NiAl (nickel monoaluminide) (No. 221), off-center substitutional F on the Ni site, isostructural with CsCl, 108 atomic sites per supercell
functional: DFT-r2SCAN
remark: not checked against measurements
energetic preference over off-centered F on a vacant Al site, host-element chemical potentials equally below their elemental values: 1.90 eV
site preference energy (by which it's more stable than interstitial F, with the chemical potentials of the host's elements equally far below the pure elements'): 1.59 eV

the reaction CH3CH(CH3)OH* → CH3CH(CH2)OH* + H* on Ir(111) precovered with 1.9 (EtCp) per nm², 1.61 nm² cell
functional: r2SCAN+rVV10//rev-vdW-DF2
remark: the same calculation in rev-vdW-DF2 missed its lab check on clean surfaces' barriers; it binds differently on the clean surface; the clean surface's cell may differ in width
transition-state energy relative to that on the clean surface, both referenced to the gas phase: 0.42 eV

a Ge dangling bond (backed by three Ge) near the interface of Al2O3 on Ge(001), 0.6 Å into the Ge from interface 2, the lower (001) face of Ge against Al2O3, total charge 0, reaction: Ge-H → bare Ge + H in a nearby bond
functional: r2SCAN + transition-state theory with a kT/h prefactor
remark: one path at one site in one model; not checked against measurements
base-10 logarithm of the zero-point-corrected forward rate in s⁻¹ at 125 °C: -10.7
base-10 logarithm of the zero-point-corrected forward rate in s⁻¹ at 400 °C: -0.8
log10 k_r (s⁻¹, ZPE-corrected, T = 125 °C): 4.5
log10 k_r (s⁻¹, ZPE-corrected, T = 400 °C): 8.2

HfO₂ with an interfacial layer of SiO₂ on Si₀.₅Ge₀.₅(001) strained to match silicon, O atom (bonded to 2 Si at 1.65 to 1.66 Å with an angle of 139°; 2.6 Å from the defect's centre; 2.9 Å into the amorphous SiO2 from the Si0.5Ge0.5/SiO2 interface at the channel's upper face) at an O vacancy (charge 0; 2.3 Å into the amorphous SiO2 from the Si0.5Ge0.5/SiO2 interface at the channel's upper face) in a stack
functional: HSE06 ΔSCF
remark: atoms' shifts narrowly missed their lab check; one small model of the interface; the alloy is an ordered stand-in
change in the same atom's O 1s binding energy on introducing the defect: -0.38 eV

dissociation of AlH(CH₃)₂* into AlH(CH₃)* and CH₃* on the Al-terminated Al₃Ta(110) slab precovered by CH₃O at 8.6 per nm², slab area 1.4 × 10⁻¹⁴ cm² per cell
functional: harmonic transition-state theory on rev-vdW-DF2
remark: this method missed its lab check on clean surfaces' barriers; the surface itself rearranges; the layer rearranges into a higher form than its reference, and a lower one may exist; an adsorbed state may be short-lived; the layer has a lower arrangement that the search missed; only an estimate, as no saddle converged
log₁₀ of the forward rate constant k_f (s⁻¹) at 200 °C: -0.6
log₁₀ of the forward rate constant k_f (s⁻¹) at 300 °C: 1.5
log₁₀ of the forward rate constant k_f (s⁻¹) at 400 °C: 3.0

Cu(CH3C(CH2)CH3) adsorbed on Al/Cu-terminated θ-CuAl2(101)
functional: rev-vdW-DF2
remark: this method missed its lab check
E_f [reference phases: Cu(s), CH₄(g), H₂(g)]: 2.65 eV

gaseous Co(CO)3, name: tricarbonylcobalt
functional: binary-encounter-Bethe (BEB) theory on G0W0 levels//ωB97X-D3(BJ)
remark: not checked against measurements
electron-impact TICS at 50 eV: 11.3 Å²
electron-impact TICS at 70 eV: 12.7 Å²
electron-impact TICS at 100 eV: 13.2 Å²
electron-impact TICS at 200 eV: 11.8 Å²
electron-impact TICS at 500 eV: 7.73 Å²
electron-impact TICS at 1000 eV: 4.92 Å²

ferroelectric Pca2_1 ZrO₂(001) film sandwiched between Cu(111) electrodes under short-circuit conditions, thickness 8 cation planes, fcc-Cu strained in plane to the ferroelectric, atomically sharp interfaces, monodomain, polarization with respect to the cubic fluorite phase
functional: RPBE on r2SCAN+rVV10 geometries
remark: the same calculation in HSE06 missed its lab check
electron Schottky barrier height with polarization pointing toward the interface: 2.27 eV
hole injection barrier at the electrode to which the polarization points: 1.67 eV

reaction Rh(EtCp)(cod)* → Rh(EtCp)* + cod* on Rh(211) precovered with 7.9 NH per nm², 1.78 nm² cell, cod: 1,5-cyclooctadiene
functional: harmonic transition-state theory on r2SCAN+rVV10//rev-vdW-DF2
remark: the same calculation in rev-vdW-DF2 missed its lab check on clean surfaces' barriers; the energy of spin polarization is rev-vdW-DF2's; DFT didn't follow the whole path; the slab's lower magnetic state isn't used; may be too fast, as any rise to the separated fragments isn't counted
log₁₀ of the forward rate constant k_f (s⁻¹) at 200 °C: -6.0
log₁₀ of the forward rate constant k_f (s⁻¹) at 300 °C: -2.6
log₁₀ of the forward rate constant k_f (s⁻¹) at 400 °C: -0.2
decadic logarithm of the reactive sticking coefficient at 300 °C in the absence of blocking by the layer: -10.3

gaseous BMe2(NiPr2), name: (diisopropylamino)dimethylborane
functional: ωB97X-D3(BJ)
net atomic charge of boron in the Hirshfeld scheme: 0.16 e
charge per CH3 ligand (Hirshfeld): -0.09 e
HPA charge on N(iPr)₂: 0.02 e

a single Fe adatom on Si(111), with one Cl on each top Si atom
functional: r2SCAN+rVV10
remark: the adatom is metastable, as it's lower once it enters or rearranges the surface
d_min(adatom–Si) at the lowest-energy adsorption site: 2.32 Å
elevation above the unadsorbed surface's outermost atom at the energetically lowest site: -1.51 Å
QTAIM (Bader) charge at the minimum-energy site: 0.34 e
absolute Hirshfeld spin moment of the adatom at its most stable site: 2.05 μ_B

Si on C's site near the interface of nitrided SiO2 on the polar faces of 4H-SiC, 5.8 Å into the 4H-SiC from interface 2, the C face, (000-1), of 4H-SiC against nitrided SiO2, at a site bonded to 4 Si
functional: HISS
remark: one site in one model; shallow levels aren't counted
trap charge state in equilibrium with E_F at E_v of 4H-SiC: 1 e
stable charge q for a Fermi energy at the 4H-SiC conduction-band edge: 0.00 e

cubic diamond (carbon), B–Sn defect pair (BC–SnC), charge 0, spin 1/2, about C3v symmetry, nucleus: C with 4 C at 1.52 to 1.55 Å, 5.47 Å from the atom with the most spin, mean of 3 alike
functional: DFT-HSE06
carbon-13 contact hyperfine coupling: 4.07 MHz
dipolar ¹³C hyperfine coupling constant T (A∥ = a_iso + 2T): 0.82 MHz
net unpaired spin inside the atomic Voronoi polyhedron: 0.005 electrons
spin-up minus spin-down s occupation in the atom's PAW sphere: 0.001 electrons
PAW-sphere p spin population of the atom: 0.003 electrons

wurtzite ZnS with 8.33% Cd on the cation sublattice, zero stress, one Zn₄₄Cd₄S₄₈ SQS supercell, best unconstrained minimum-energy path found for switching 48 f.u.
functional: r2SCAN+rVV10
V_TS per cation: 40.54 Å3
ratio of lattice constants c/a at the transition state: 1.644
computed energy band gap (at the transition state): 2.6 eV

rhodium interstitial in amorphous CaMgSi₂O₆, most stable site in each amorphous cell, cell-averaged
functional: r2SCAN+rVV10 on r2SCAN geometries
remark: not checked against measurements; a learned potential made the glass
(+3/+2) CTL above the VBM: 1.28 eV
(+2/+1) CTL above the VBM: 1.97 eV
(+1/0) CTL above the VBM: 2.65 eV
(0/-1) CTL above the VBM: 2.91 eV

Nb3B4 (Immm)
functional: RPBE + Boltzmann transport
remark: the same calculation in r2SCAN missed its lab check
ρ_ph along the a axis at 295 K: 8.29 μΩ-cm
electron-phonon resistivity at 295 K along [010]: 10.9 μΩ-cm
c-axis phonon-limited resistivity at 295 K: 11.8 μΩ-cm
direction-averaged phonon-limited resistivity at 295 K: 10.1 μΩ-cm

BN (boron nitride) (No. 216), Mn substitutional on B (MnB), charge -1, spin 5/2, about Td symmetry, nucleus: B with 4 N at 1.56 to 1.57 Å, 4.44 Å from the atom with the most spin, mean of 12 alike
functional: DFT-HSE06
remark: in a test radical the isotropic part was over 25% off the all-electron value
¹¹B isotropic HFCC: -0.02 MHz
¹¹B anisotropic hyperfine constant b (A∥ = a + 2b): 0.28 MHz

α-cristobalite SiO₂(101) surface with 4.9 single silanol groups per nm², band of the rock of CH3 bonded to Hf (the lower in wavenumber of 2 such; one mode per cell) at the reacting site after the step O-H* + HfCp2Me2 → O-Hf(C5H5)2Me* + CH4, computational cell 1.6 nm² in area
functional: DFT-PBEsol
remark: such values missed their lab check in r2SCAN+rVV10; the product may have lower forms; less sure, as it couples to atoms that were held
wave number (harmonic): 573 1/cm

HF attack with H₃O⁺ on the Ge-Ge bond of GeH(GeH₃)(OH)-GeH₃ in aqueous solution (germanium cluster model), 1 M pre-complexed etchant, +3 explicit H2O, associative route
functional: LC-ωPBE-D3(BJ)/SMD//B3LYP-D4
remark: this method missed its lab check
Gibbs free energy of association of the separated reactants into the reactant complex at 25 °C: 5.9 kJ mol⁻¹
ΔG‡(TS1) vs. separated reactants (Ge–F formation + H transfer, 25 °C): 11.0 kJ mol⁻¹
G(first intermediate, adduct) − G(separated reactants) at 25 °C: 9.1 kJ mol⁻¹
relative Gibbs energy of TS2 (Ge-Ge cleavage, 25 °C, separated reactants = 0): 156.1 kJ mol⁻¹
Gibbs energy of the 2nd intermediate with respect to the infinitely separated reactants at 25 °C (bond ruptured, new group attached to the centre): 157.7 kJ mol⁻¹
ΔG(separated reactants → product complex) at 25 °C: -2.5 kJ mol⁻¹

Se-doped GaAlAs₂ (P-4m2, 1.4×10²¹ cm⁻³, 6.25% of As sites substituted), ordered alloy, periodic array of neutral dopants, at the undoped r2SCAN lattice, site symmetry mm2
functional: DFT-r2SCAN
remark: not checked against measurements
average Se nearest-neighbor distance: 2.558 Å
distance from Se to its closest neighboring atom: 2.509 Å
largest first-shell Se–neighbor separation: 2.608 Å
Se off-centering distance: 0.00 Å
mean bond distance between the atom to be replaced and its first neighbours in the perfect host crystal: 2.457 Å

free-standing (011) slab of polar orthorhombic (Pca21) ZrO₂ with 8 cation layers, bulk P ∥ c, clean slab
functional: HSE06 on r2SCAN+rVV10 geometries
remark: not checked against measurements; it may have no barrier to the lower form; only metastable; the k-mesh can miss a band edge
electron affinity (EA) based on the bulk conduction band edge, on the face with positive polarisation charge: 0.45 eV
bulk-referenced electron affinity (negative polarization face): 2.31 eV

amorphous oxide with a metal composition of In:Ga:Zn = 1:2:1, O atom (bonded to 1 In and 2 Ga; 3.77 Å from the defect) at an O vacancy holding two H (charge 0; as two H on metals; the missing O was bonded to 2 Ga and 1 Zn; nearest metals Zn at 1.7 Å, Ga at 1.9 Å, Ga at 2.1 Å, Ga at 3.1 Å and Zn at 3.3 Å)
functional: LAK on r2SCAN geometries
remark: such values missed their lab check; a learned potential made the glass
NQCC C_Q for ¹⁷O: 4.78 MHz

amorphous indium zinc oxide with an atomic In:Zn ratio of 2:1, In atom (with a share of the trapped electrons; neighbours O at 2.12, 2.19, 2.23 and 2.30 Å; nearest metal In at 2.84 Å; 4.78 Å from the defect) at an O vacancy holding one H (charge -1; as H on metal; the missing O was bonded to 4 In; nearest metals In at 2.0 Å, In at 2.2 Å, In at 2.3 Å, In at 2.6 Å and Zn at 3.5 Å)
functional: DFT-r2SCAN
remark: a learned potential made the glass; it may ionize in a larger cell; metals trap two of the electrons, and in HSE06 such forms are almost never as stable as charge +1
change in s-orbital occupation in the atomic sphere relative to the same atom in the defect-free structure: 0.13

amorphous oxide with a metal composition of In:Ga:Zn = 1:3:6, O atom (bonded to 1 In, 1 Ga and 2 Zn; 3.51 Å from the defect) at an O vacancy (charge 0; the missing O was bonded to 1 Ga and 3 Zn; nearest metals Ga at 1.4 Å, Zn at 1.7 Å, Zn at 1.8 Å, Zn at 2.5 Å and Zn at 3.5 Å)
functional: DFT-r2SCAN
remark: such values missed their lab check; a learned potential made the glass
NQCC C_Q for ¹⁷O: 3.57 MHz
η_Q: 0.48